Calculated properties

compound  space group  system  functional  formation energy ΔE_f with the Fermi level at the center of the bandgap [eV]
CaAl4O7  C2/c  Gd on Ca's site, in the growth that favours it most  r²SCAN with HSE06 band edges  -0.93